{"compound": "sapphire (Al2O3)", "system": "calcium dopant on an aluminum site (CaAl), +1 charge state, S = 1, near-C1 symmetry", "method": "HSE06", "total aluminum spin population [electrons]": -0.03, "total calcium spin population [electrons]": 0.03, "total oxygen spin population [electrons]": 2.00}
{"compound": "wurtzite AlN", "space_group": "P63mc", "system": "Mg on Al's site next to Zr on Al's site, charge -1, spin 1/2, about Cs symmetry", "method": "PBEsol on HSE06 geometries", "total aluminum spin population [electrons]": 0.20, "total magnesium spin population [electrons]": 0.02, "total nitrogen spin population [electrons]": 0.24, "total zirconium spin population [electrons]": 0.54}